Simulation summary

With Boltzmann equation in r²SCAN+rVV10, with Te's mass set to 64, we obtain for La5AuTe4 (I4/m) (temperature: 300, mass of: Te, mass: 64.0) a mean phonon Γ/ω at 300 K (r2SCAN BTE, atomic mass of one species altered) of 0.74 %, a relative coherence contribution to the lattice thermal conductivity at 300 K (BTE, r2SCAN, one element's mass changed) of 1.48 %, a four-phonon contribution to the total scattering rate of heat-carrying phonons at 300 K with one element's mass modified (BTE, r2SCAN) of 13.8 % and a phonon mean free path at 50% cumulative lattice thermal conductivity at 300 K (BTE, r2SCAN, one element's mass changed) of 55.2 nm. With r2SCAN meta-GGA, we obtain for a (203)-oriented surface of AlZnTi2 (P4/mmm) an E_surf of 1.88 J m-2. Calculations on SnZnF4 (P-1) with AMSET without the carriers' screening of phonons (r²SCAN's bands fitted to HSE06's, with spin-orbit coupling) yield a μe (AMSET, 900 K) of 2 cm²/(V s), an n-type PF_max at 900 K calculated with AMSET of 1.8 μW/(cm K²), an AMSET-predicted Seebeck coefficient α at 900 K for 10¹⁹ cm⁻³ electron doping of -414 μV K⁻¹, a zT_max (n-type, 900 K, assumed κ_lat) of 0.14, a second-best-axis μn at 900 K computed with AMSET of 1 cm²/(V s) and a polar optical phonon scattering rate of electrons in the pure crystal at 900 K of 1210.0 per ps. With r2SCAN meta-GGA, we obtain for Rh3Sn2 (P-3m1) a D_calc of 10.17 g/cm3, an energy relative to competing phases of 72 meV/atom, an E_coh per atom of 4.88 eV/atom and an electronic density of states at the Fermi level N(EF) of 0.28 per eV per atom. Calculations on Ni7YO12 (Im-3) with r²SCAN, with independent particles yield a k_film(193 nm) of 0.89 and a 193 nm refractive index (RI) of the film of 1.42. With r2SCAN meta-GGA, we obtain for Zn2CdCaS4 (I-42m) a lattice thermal conductivity along the a axis at 300 K from the Boltzmann transport equation with r2SCAN of 4.97 W m⁻¹ K⁻¹, a BTE-calculated b-direction phonon thermal conductivity κph at 300 K in r2SCAN of 4.97 W m⁻¹ K⁻¹, a c-axis lattice thermal conductivity at 300 K from the Boltzmann transport equation with r2SCAN of 3.58 W m⁻¹ K⁻¹, a κ-weighted median phonon MFP (r2SCAN, BTE, 300 K) of 45.5 nm, an average lattice thermal conductivity κL at 300 K without isotope scattering (Boltzmann transport equation, r2SCAN) of 4.59 W m⁻¹ K⁻¹ and a four-phonon contribution to the total scattering rate of heat-carrying phonons at 300 K (BTE, r2SCAN) of 11.3 %. With r²SCAN+U, we obtain for Ba3FeTa2O9 (P-3m1) a formation enthalpy of -3.18 eV/atom. Calculations on phoenicochroite (lead chromate oxide) (compare: mixture) with LDA against the same mixture relaxed again yield a LDA energy relative to the mixture of competing phases of -298 meV/atom. Calculations on ZrIn2F6 (P-3m1) with HSE06+D3 yield a magnetization M of 0.00 μB per atom. With r²SCAN with the gap of HSE06, with independent particles, we obtain for YPb2SbO6 (C2/c) a k_film(633 nm) of 0.00 and a 633 nm refractive index (RI) of the film of 2.28. Calculations on Ti4LiN5 (C2/m) with phonons alone in r²SCAN, at 300 K yield an electron MFP at 300 K (r²SCAN, incl. SOC correction if any) of 4.6 nm and a phonon-limited electrical resistivity at 300 K (r2SCAN, including any spin-orbit correction) of 31.72 μΩ cm. Calculations on MoMgF6 (R-3) with r²SCAN+U yield a K0 of 22 GPa. With DD-RSH-CAM, we obtain for lithium niobate-type magnesium metatitanate a calculated band gap of 6.45 eV. In the lab, MgTiO3 (geikielite, R-3) shows a band gap of 3.7 eV. Calculations on Ga2In6PtO8 (Fm-3m) with TASK yield a calculated band gap of 1.79 eV. With r²SCAN+U, we obtain for Cu2RaO3 (Cmmm) (remark: without scattering by spins) a r2SCAN+U phonon thermal conductivity in the a direction at 300 K from Boltzmann transport theory of 8.01 W m⁻¹ K⁻¹, a κ_lat,b (300 K, BTE, r²SCAN+U) of 6.62 W m⁻¹ K⁻¹, a r²SCAN+U Boltzmann transport lattice thermal conductivity κ_lat along [001] at 300 K of 3.38 W m⁻¹ K⁻¹, a lattice thermal conductivity along the most conductive direction at 300 K (BTE, r2SCAN+U) of 8.01 W m⁻¹ K⁻¹ and an average lattice thermal conductivity of the isotopically pure crystal at 300 K (BTE, r2SCAN+U) of 6.03 W m⁻¹ K⁻¹. With strained cells' levels (r²SCAN, without spin-orbit coupling), we obtain for In2Zn3Te6 (C2) (temperature: 900, bands: hse06, carriers: holes, doping: 19) a deformation potential constant for holes of 2.0 eV. With r2SCAN meta-GGA, we obtain for In3Sr (P6_3/mmc) a D_calc of 6.20 g/cm3, an energy relative to competing phases of 57 meV/atom, an E_coh per atom of 2.68 eV/atom and an electronic density of states at the Fermi level N(EF) of 0.57 per eV per atom. Calculations on D03 triiron aluminide with r2SCAN meta-GGA yield a principal plasma energy ratio ħω_p,mid/ħω_p,max of 1, a solar absorptance of a flat surface of 38 %, a visible light transmission (VLT) at 200 nm film thickness of 0.00 %, a plasmonic quality factor −ε1/ε2 at 555 nm of 0.40, a reflectance at 555 nm of 60 % and a reflectance difference between polarizations at 555 nm of 0 points. Calculations on tetragonal perovskite VPbO3 with r2SCAN meta-GGA yield a formation enthalpy of -2.13 eV/atom. With HSE06 hybrid DFT, we obtain for Ca2PBr (R-3m) a calculated band gap of 2.30 eV. With HSE06 hybrid DFT, we obtain for In3AsP2 (Cc) an average volume per atom of 26.6 Å^3/atom. With Boltzmann equation in the hybrid HSE06, we obtain for Sc3AgS (Cmcm) (temperature: 300) a mean phonon Γ/ω (HSE06, 300 K) of 1.3 % and a coherence (tunnelling) conductivity normalised to total κL at 300 K (HSE06 + BTE) of 3.25 %. With Boltzmann equation in r²SCAN+U, we obtain for distorted trirutile Ta2CrO6 (temperature: 300) an average frequency-normalised phonon broadening at 300 K from r2SCAN+U Boltzmann transport calculations of 3.31 % and a κC/(κP + κC) at T = 300 K (r2SCAN+U phonon BTE) of 16.13 %. With r²SCAN+rVV10, we obtain for MgCu2SiTe4 (I-42m) an average volume per atom of 27.4 Å^3/atom.